DFT results

gas-phase EI fragmentation pathway WCl3 + e⁻ → WCl2 + Cl⁺ + 2e⁻; PBE0-D3(BJ)//ωB97X-D3(BJ) (remark: not checked against measurements; a ground state's spin is unsure); thermochemical threshold at 0 K: 17.41 eV
diamond cubic Si, interstitial Zr, charge +1, spin 3/2, about Td symmetry, nucleus: Si with 4 Si at 2.35 to 2.36 Å, 5.96 Å from the atom with the most spin, mean of 12 alike; hybrid DFT (HSE06); local spin population from Voronoi analysis: 0.006 electrons; s-orbital spin population in the atom's PAW sphere: 0.001 electrons; p-orbital spin population in the atom's PAW sphere: 0.002 electrons
the gas-phase dissociative ionization e⁻ + GeCl(NH2)2 → Ge(NH2)2⁺ + Cl + 2 e⁻; ωB97M-V//ωB97X-D3(BJ) (remark: not checked against measurements); thermochemical threshold at 0 K: 10.66 eV
the gas-phase dissociative ionization e⁻ + Si(NMe2)2(OH) → Si(NMe2)(OH) + NMe2⁺ + 2 e⁻; ωB97M-V//ωB97X-D3(BJ) (remark: not checked against measurements; a ground state's spin is unsure; the ion is taken intact, though it has a lower isomer); thermochemical threshold at 0 K: 10.53 eV
bare Mo(110), reaction SiMe2(NMe2)2 → SiMe2(NMe2)* + NMe2* (SiMe2(NMe2)2 = bis(dimethylamino)dimethylsilane), 1.12 nm² cell; rev-vdW-DF2//r²SCAN+rVV10 (remark: r2SCAN+rVV10 missed its lab check on barriers; crowded by its periodic images); energy barrier with respect to the adsorbed state: 0.08 eV; transition-state energy relative to the separated reactants: -1.47 eV
monoclinic HfO2, F–vacancy defect pair (F(O)–V(O)), on O bonded to 4 Hf at 2.20 Å on average and O bonded to 3 Hf at 2.08 Å on average, magnetization 1 μB per cell at charge +2 and 0 μB per cell at charge +1, not the lowest-energy form at charge +2; DD-r²SCAN (remark: the pair isn't bound at some charges; the host also self-traps holes; such values missed their lab check); vertical emission energy for radiative capture of a hole by the defect in charge state +1: 2.90 eV; vertical absorption energy for exciting a valence band electron to the defect at charge +2: 4.95 eV
a 3-atom Al cluster on bare InP(110), unreacted with the surface; rev-vdW-DF2 (remark: the same calculation in r2SCAN+rVV10 missed its lab check; may include a change of the surface itself; the flat form isn't level); energy of the heaped or upright form less the flat-lying form: 1.10 eV
monoclinic ZrO2, F substituting for O, charge 0, spin 1/2, on the O site with 3 Zr at a mean 2.09 Å, about C1 symmetry, nucleus: Zr with 6 O at 2.09 to 2.29 Å and 1 F at 2.22 Å, with the most spin; hybrid DFT (HSE06); local spin population from Voronoi analysis: 0.336 electrons; s-orbital spin population in the atom's PAW sphere: 0.027 electrons; d-projected spin magnetization within the atom's PAW sphere: 0.251 electrons; f-projected spin magnetization within the atom's PAW sphere: 0.001 electrons